interstitial O in amorphous In-Ga oxide (In:Ga = 3:1), at a site where it rests at charge 0 as a peroxide ion, with O bonded to In at 2.11 Å, In at 2.13 Å, and O bonded to In at 2.12 Å, Ga at 2.14 Å by DD-PBE0 (remark: a learned potential made the glass; not checked against measurements, and a related check on crystals missed; a single hole may be bound too weakly; one site in one model; includes a lasting rearrangement of the glass) => acceptor level (-/0) below Ec 0.94 eV, double acceptor level (2-/-) below Ec 1.35 eV, acceptor level (-/0) above Ev 2.05 eV, double acceptor level (2-/-) above Ev 1.64 eV
cleavage of the Zr–O bond by H3PO4 in water for the Zr(OH)3-OZr(OH)3 cluster model of ZrO2, 1 M etchant, 6 more waters treated explicitly, bond from the metal to the incoming group forms first by ωB97M-V/SMD//B3LYP-D4 (remark: this method missed its lab check; the metal has fewer neighbors than in many solids, so may react far more easily than its film; the metal may hold too few waters; ωB97M-V's barriers on metals are below measured ones; forms with a further bridge, which can be much lower, were left out) => largest free energy barrier at 25 °C measured from the reactants or any preceding on- or off-pathway minimum 61.7 kJ/mol, log10 of the Eyring rate constant per bond (s⁻¹) at 25 °C and 1 M etchant 2.0
hydroxylated m-ZrO2(-111) slab with 4.5 bridge-bonded OH per nm² of surface, Si atom (bonded to 3 H and Si) of intact adsorbed Si2H6, adsorbed at a surface density of 0.75 × 10¹⁴ per cm² by PBEsol ΔSCF on r2SCAN+rVV10 geometries (remark: its lab check passed, but had no case like this; a bond of the surface opens) => Si 2p3/2 BE (vs. E_vac of the adsorbate-free surface, one-point calibration to experiment) 104.27 eV
W2C in P-31m, No. 162, vacancy-assisted Os migration, substitutional on the W site, paired with V_W by r²SCAN (remark: not checked against measurements) => Eb(solute–vacancy), with Eb > 0 for attraction 0.44 eV
polar orthorhombic (space group No. 29) HfO2 with Sr on 3.12% of cation sites, compensating V_O on 1.56% and uncompensated V_O on 1.56% of O sites, zero stress, single Hf31SrO62 SQS cell, homogeneous polarization switching with polar and spacer layers interchanged by r2SCAN+rVV10 (remark: another path to the same state is lower) => volume per cation at the transition state 35.23 Å3, calculated band gap (at the transition state) 1.80 eV
pristine β-Si3N4(0001), surface N atom (bonded to 2 Si, and to C of the adsorbate; 0.2 Å below the adsorbate-free surface's top heavy atom; one of 3 alike) beside intact adsorbed W(CO)6, adsorbed at a surface density of 0.67 × 10¹⁴ per cm² by r2SCAN on r2SCAN+rVV10 geometries (remark: the surface is metastable, as it has a lower form) => Bader charge on N in the ground state -1.92 e, Bader charge on N in the core-hole state, including the charge of the hole -1.55 e
α-quartz SiO2(0001) at an F density of 9.7 per nm², etch step (*O)2SiF2 + CF3(g) → (*O)SiF2(CF3) + *O• (CF3• breaking the Si-O back bond, from the Si side), simulation cell with a 1.44 nm² cross-section parallel to the surface by RPBE//r2SCAN+rVV10 (remark: not checked against measurements) => adsorption energy E_ads prior to reaction, with negative values for exothermic adsorption 0.18 eV, reaction energy relative to the separated reactants 2.89 eV
amorphous Ga-Zn oxide (Ga:Zn = 5:1), O atom (bonded to 3 Ga; 2.70 Å from the defect) at interstitial H (charge -1; as H on metal; nearest metals Zn at 1.7 Å, Ga at 1.7 Å, Zn at 2.5 Å, Ga at 2.9 Å and Ga at 3.1 Å) by r²SCAN (remark: such values missed their lab check; a learned potential made the glass; usually not the lowest form at this charge) => NQCC C_Q for ¹⁷O 4.05 MHz, quadrupolar asymmetry parameter ηQ 0.72
gallium interstitial in amorphous LaAlO3, net charge +3, Fermi energy at midgap, cell average over ground-state sites by r²SCAN (remark: not checked against measurements; a learned potential made the glass; the glass settled further in some cells) => solution energy with respect to elemental bulk Ga 0.05 eV, incorporation energy relative to an isolated Ga atom -2.79 eV
O vacancy plus H close to the interface between orthorhombic-phase HfO2(100) and amorphous SiO2, depth into orthorhombic HfO2 from interface 1: 0.7 Å by HSE (remark: one site in one model; this method missed its lab check) => ε(+1/-1) − E_VBM (orthorhombic HfO2) 5.55 eV
chlorine adatom on the aluminum-terminated NiAl(100) surface by rev-vdW-DF2 => minimum bond length from adsorbed-species chlorine to surface aluminum 2.40 Å
Au adatom on graphene, biaxial tensile strain ε = 1.5%, single-adatom limit by r2SCAN+rVV10 => d_min(adatom–C) at the lowest-energy adsorption site 2.33 Å, adatom height at the lowest-energy site, relative to the outermost atom of the clean surface 2.44 Å, Bader charge at the most stable site -0.07 e, absolute Hirshfeld spin moment of the adatom at its most stable site 0.77 Bohr magnetons
ordered Hf0.5Zr0.5O2 in Pc, No. 7, defect pair of W replacing Hf and N replacing O, polar orthorhombic phase, Hf and Zr in alternate (001) planes, charge -1, spin 1, on the O site with 2 Hf and 2 Zr at a mean 2.19 Å, about C1 symmetry, nucleus: Zr with 6 O at 2.07 to 2.27 Å and 1 N at 2.09 Å, 3.4 Å from the atom with the most spin by HSE (remark: not checked against measurements) => CQ(⁹¹Zr) 29.1 MHz, electric field gradient asymmetry parameter 0.50
W/o-Hf0.5Zr0.5O2/W stack in short circuit ((001)-oriented Pca2_1 film, (110)-oriented metal), 8 cation planes thick, ordered alloy, bcc W strained to fit the film, abrupt single-domain model, polarization counted from cubic fluorite, with Nb in place of the metal of the electrode's first plane at its top interface, at the top electrode by PBEsol with a finer k-mesh on r2SCAN+rVV10 geometries (remark: the same calculation in r2SCAN+rVV10 missed its lab check; includes any change in the interface's bonding) => electron barrier with polarization pointing away from the electrode minus that with it pointing toward the electrode -0.06 eV
Ni2Al3 in P-3m1, No. 164, Ar hopping between interstitial positions, top of the in-plane migration barrier, (001) plane, Ar in a 8Al+4Ni environment, host Al off-lattice by r²SCAN => q_Bader(Ar) -0.38 e, argon atomic volume V from Bader partitioning 15.9 Å3
fluorinated anatase TiO2 (101), terminal F density 5.2 nm⁻², bridging F density 5.2 nm⁻², surface Ti atom (bonded to F and 4 O, and to O of the adsorbate; 1.8 Å below the adsorbate-free surface's top heavy atom) beside reacted MoO2Cl2 (turned into Cl2FMoO2 (with F from the slab, on F and Ti)), adsorbed at a surface density of 0.86 × 10¹⁴ per cm² by r2SCAN+rVV10 (remark: other products may be lower) => d(Ti–F) 1.85 Å, shortest Ti–O bond length 1.92 Å, d_max(Ti–O) 1.99 Å, surface–adsorbate Ti–O bond length 2.00 Å
amorphous 10:1:1 indium-gallium-zinc oxide, Ga atom (bonded to 5 O; 3.50 Å from the defect) at interstitial H (charge -1; as H on metal; nearest metals In at 1.8 Å, Zn at 2.7 Å, In at 2.9 Å, In at 3.3 Å and Ga at 3.3 Å) by HSE06 on r2SCAN geometries (remark: such values missed their lab check; a learned potential made the glass; the structure isn't a minimum in HSE06; usually not the lowest form at this charge) => ⁷¹Ga NMR quadrupolar coupling parameter C_Q 23.2 MHz
MoS2, lattice Mo atom given an initial recoil energy, 2H polytype, coordinated by 6 S, 150-atom supercell, T = 0 K, r2SCAN+rVV10 lattice parameters, recoil direction about 3° from [-1010] and 38° from the direction to a bonded neighbor, impact parameter 1.5 Å with the S atom 1.9 Å ahead by r2SCAN molecular dynamics (remark: not checked against measurements; from the kinematics of one head-on collision with a free atom) => kinematic threshold energy Eth of incident Xe ions for any lasting lattice damage 42.0 eV, E_min of electrons to transfer Ed (any surviving defect) 936 keV
Pt2Si in I4/mmm, No. 139, freestanding 0.7-nm-thick (001)-oriented thin film, 5-atomic-layer slab, Si termination on both surfaces, 300 K, current ∥ [110] by r²SCAN (remark: not checked against measurements) => ballistic Landauer conductance per unit width at μ − EF = -0.2 eV 5.76 G₀/nm, ballistic Landauer conductance per unit width at μ − EF = -0.1 eV 6.01 G₀/nm, ballistic Landauer conductance per unit width at μ − EF = +0.1 eV 6.07 G₀/nm, ballistic Landauer conductance per unit width at μ − EF = +0.2 eV 6.06 G₀/nm
GaN in P63mc, No. 186, periodically ordered alloy containing 1 Mg_Ga per 8 Ga lattice sites, WZ structure, P3m1 Ga7MgN8 cell, charge state q = 0, tension ∥ [0001], other σij = 0 by r²SCAN (remark: run without spin, though a magnetic state lies lower at the highest stress) => transverse strain ε_[2-1-10] under an applied tensile strain of 13.6% -1.7 %, transverse strain ε_[2-1-10] under an applied tensile strain of 15% -1.7 %
Se-doped AlAs (F-43m, 3.4×10²⁰ cm⁻³, 1.56% of As sites substituted), periodically doped with neutral impurities, r2SCAN cell parameters from before doping, excluding SOC by LAK on r2SCAN geometries (remark: the same calculation in HSE06 missed its lab check) => calculated carrier-induced bandgap shift at matched electron density (undoped host, uniform neutralising background) 0.000 eV, optical effective mass of the undoped host with the same number of electrons added in a jellium background 0.404 m₀, intraband plasma frequency of the pure host at equal electron doping with a homogeneous neutralizing background 1.08 eV
SiCl4* → SiCl3* + Cl* on Si-terminated tetragonal MoSi2(112) with 8.1 Cl/nm² preadsorbed, 1.24 nm² of surface per periodic cell by harmonic transition-state theory on optB88-vdW//rev-vdW-DF2 (remark: the same calculation in rev-vdW-DF2 missed its lab check on clean surfaces' barriers; the layer has a lower arrangement that the search missed; the saddle has no imaginary mode on a rigid slab; the surface itself rearranges; the layer rearranges into a higher form than its reference, and a lower one may exist; may include a further rebuilding of the surface; the saddle is mainly another motion than the bond's breaking; may be too fast, as any rise to the separated fragments isn't counted) => log10 of the reactive sticking coefficient at 300 °C, neglecting site blocking by the layer -21.5
surface step Al(CH3)3I* + Cu* → Al(CH3)2I* + Cu(CH3)* on the Al/Cu-terminated (101) surface of θ-CuAl2 by rev-vdW-DF2 (remark: this method puts whole depositions too far uphill; an adsorbate has partly split) => surface reaction energy ΔE, each adsorbate in its own cell -0.29 eV
rutile GeO2 in P42/mnm, No. 136, Cd replacing Ge, charge 0, spin 1, about D2h symmetry, nucleus: Ge with 6 O at 1.87 to 1.89 Å, 3.46 Å from the atom with the most spin, mean of 4 alike by r2SCAN on HSE06 geometries (remark: the isotropic part lacks core polarization) => ⁷³Ge Fermi contact hyperfine interaction 2.49 MHz, anisotropic ⁷³Ge hyperfine coupling constant b (A∥ = a + 2b) -0.06 MHz